harmonic transition-state theory on rev-vdW-DF2 predicts that RhO(hfac)* → Rh(hfac)* + O* (hfac = hexafluoroacetylacetonate) on Rh(211) (hfac: hexafluoroacetylacetonate) (remark: this method missed its lab check on barriers) has a decadic logarithm of the forward rate coefficient in s⁻¹ at 200 °C of 8.2, a decadic logarithm of the forward rate coefficient in s⁻¹ at 300 °C of 9.2, a decadic logarithm of the forward rate coefficient in s⁻¹ at 400 °C of 9.9 and a log10 of the reverse rate constant in s⁻¹ at 300 °C, per site at unit coverages of 9.1.
harmonic transition-state theory on optB88-vdW//rev-vdW-DF2 gives H abstraction from (CH₃)₂NNH₂* forming CH₃N(CH₂)NH₂* and H* on Mo(110) functionalized with 2.3 acac per nm² (1.75 nm² cell, acac: acetylacetonate) (remark: the same calculation in rev-vdW-DF2 missed its lab check on clean surfaces' barriers; the layer has a lower arrangement that the search missed; may be too fast, as any rise to the separated fragments isn't counted) a decadic logarithm of the forward rate coefficient in s⁻¹ at 200 °C of 8.2, a decadic logarithm of the forward rate coefficient in s⁻¹ at 300 °C of 9.1 and a decadic logarithm of the forward rate coefficient in s⁻¹ at 400 °C of 9.6.
harmonic transition-state theory on RPBE//rev-vdW-DF2 predicts that the splitting of cyclo[C(CH₂CH₃)(O)CHCHCHCH] into an ethylcyclopentadienyl ligand and atomic oxygen (all adsorbed) on the (100) face of iridium has a decadic logarithm of the forward rate coefficient in s⁻¹ at 200 °C of 7.4, a decadic logarithm of the forward rate coefficient in s⁻¹ at 300 °C of 8.4, a decadic logarithm of the forward rate coefficient in s⁻¹ at 400 °C of 9.1 and a log10 of the reverse rate constant in s⁻¹ at 300 °C, per site at unit coverages of 0.5.
harmonic transition-state theory on optB88-vdW//rev-vdW-DF2 gives the reaction Al(CH3CH(CH2)CH3)(MeCp)* → Al(CH3CH(CH2)CH3)* + (MeCp)* on Al/Sc-terminated Al3Sc(111) (remark: the same calculation in rev-vdW-DF2 missed its lab check on barriers; no saddle, as the path falls straight to the products) a decadic logarithm of the forward rate coefficient in s⁻¹ at 200 °C of 10.3, a decadic logarithm of the forward rate coefficient in s⁻¹ at 300 °C of 10.6, a decadic logarithm of the forward rate coefficient in s⁻¹ at 400 °C of 10.8 and a log10 of the reverse rate constant in s⁻¹ at 300 °C, per site at unit coverages of 3.7.
harmonic transition-state theory on r2SCAN+rVV10//rev-vdW-DF2 gives the reaction Ru(cymene)(tmm)* + O* → Ru(cyclo[C(C(CH3)2)CHCHC(CH3)CHCH])(tmm)* + OH* on Ru(0001) precovered with 5.0 O per nm² (1.59 nm² cell, cymene: p-cymene, tmm: trimethylenemethane) (remark: the same calculation in rev-vdW-DF2 missed its lab check on clean surfaces' barriers; may be too fast, as any rise to the separated fragments isn't counted) a 200 °C forward rate constant per site at unit coverages, log10(k/s⁻¹) of -2.9, a 300 °C forward rate constant per site at unit coverages, log10(k/s⁻¹) of 0.2 and a 400 °C forward rate constant per site at unit coverages, log10(k/s⁻¹) of 2.4.
harmonic transition-state theory on RPBE//rev-vdW-DF2 predicts that the reaction Ru(chd)(CO)3* → Ru(CO)3* + chd* on Al-terminated RuAl(100) precovered with 1.2 chd per nm² (1.61 nm² cell, chd: 1,3-cyclohexadiene) (remark: a lower path may have been missed; DFT didn't follow the whole path; may be too fast, as any rise to the separated fragments isn't counted; the reactant is unbound in this method, so this means little) has a decadic logarithm of the forward rate coefficient in s⁻¹ at 200 °C of 6.8, a decadic logarithm of the forward rate coefficient in s⁻¹ at 300 °C of 8.0 and a decadic logarithm of the forward rate coefficient in s⁻¹ at 400 °C of 8.8.
harmonic transition-state theory on r2SCAN+rVV10//rev-vdW-DF2 predicts that the H-loss step CH₃CCHCCH* → CH₂CCHCCH* + H* on the ScSi(010) slab (Sc/Si-terminated, bulk cell edges c < a < b) (remark: the same calculation in rev-vdW-DF2 missed its lab check on barriers) has a decadic logarithm of the forward rate coefficient in s⁻¹ at 200 °C of 5.0, a decadic logarithm of the forward rate coefficient in s⁻¹ at 300 °C of 6.3, a decadic logarithm of the forward rate coefficient in s⁻¹ at 400 °C of 7.2 and a log10 of the reverse rate constant in s⁻¹ at 300 °C, per site at unit coverages of 6.5.
harmonic transition-state theory on optB88-vdW//rev-vdW-DF2 gives the reaction Si3H8* → SiH3SiH2* + SiH3* on Si/Ti-terminated C54-TiSi2(131) (axes a < b < c) (remark: the same calculation in rev-vdW-DF2 missed its lab check on barriers; it probably has a faster way to split; only an estimate, as no saddle converged) a decadic logarithm of the forward rate coefficient in s⁻¹ at 200 °C of 11.4, a decadic logarithm of the forward rate coefficient in s⁻¹ at 300 °C of 11.7, a decadic logarithm of the forward rate coefficient in s⁻¹ at 400 °C of 11.8 and a log10 of the reactive uptake coefficient per gas-surface collision at T = 300 °C of 0.0.
harmonic transition-state theory on optB88-vdW//rev-vdW-DF2 predicts that CH₃C(CH)OH* → CH₃C(CH)O* + H* on the Al-terminated NiAl(100) surface (remark: the same calculation in rev-vdW-DF2 missed its lab check on barriers) has a decadic logarithm of the forward rate coefficient in s⁻¹ at 200 °C of 11.8, a decadic logarithm of the forward rate coefficient in s⁻¹ at 300 °C of 11.9, a decadic logarithm of the forward rate coefficient in s⁻¹ at 400 °C of 12.0 and a log10 of the reverse rate constant in s⁻¹ at 300 °C, per site at unit coverages of -3.9.
harmonic transition-state theory on RPBE//rev-vdW-DF2 gives CH₃CH(CH₃)NCHCHNC(CH₂)CH₃(ads) → CH₃CH(CH₃)NCH(ads) + CH₃C(CH₂)NCH(ads) on NiSi(010) (Ni–Si termination, axis order b < a < c) (remark: the saddle has no imaginary mode on a rigid slab; may include a sideways shift of the top layer, which this method favours) a decadic logarithm of the forward rate coefficient in s⁻¹ at 200 °C of -3.3, a decadic logarithm of the forward rate coefficient in s⁻¹ at 300 °C of -0.4, a decadic logarithm of the forward rate coefficient in s⁻¹ at 400 °C of 1.6, a log10 of the reverse rate constant in s⁻¹ at 300 °C, per site at unit coverages of -1.1 and a log10 of the reactive uptake coefficient per gas-surface collision at T = 300 °C of -3.9.
harmonic transition-state theory on rev-vdW-DF2 gives the surface step AlH₂* + CuI* → AlH₂I* + Cu* on the Al/Cu-terminated (001) surface of η2-CuAl, indexed with b < c < a (remark: this method missed its lab check on barriers; the saddle is only one stage's, and another may be higher; DFT didn't follow the whole path) a 200 °C forward rate constant per site at unit coverages, log10(k/s⁻¹) of 6.8, a 300 °C forward rate constant per site at unit coverages, log10(k/s⁻¹) of 7.7, a 400 °C forward rate constant per site at unit coverages, log10(k/s⁻¹) of 8.4 and a log10 of the reverse rate constant in s⁻¹ at 300 °C, per site at unit coverages of 11.7.
harmonic transition-state theory on rev-vdW-DF2 gives the dissociation of CoH(PF₃)₄* into CoH(PF₃)₃* and PF₃* on the Co/Si-terminated CoSi(100) surface precovered with 14.1 Si atoms per nm² (in-plane cell area 1.56 nm²) (remark: this method missed its lab check on clean surfaces' barriers; may be too fast, as any rise to the separated fragments isn't counted) a decadic logarithm of the forward rate coefficient in s⁻¹ at 200 °C of -1.4, a decadic logarithm of the forward rate coefficient in s⁻¹ at 300 °C of 0.8, a decadic logarithm of the forward rate coefficient in s⁻¹ at 400 °C of 2.4 and a log10 of the reactive uptake coefficient per gas-surface collision at T = 300 °C of -11.5.